We ran r2SCAN on Na2GdYO4 in I-4m2 and found that its net moment is 0.00 μB/atom.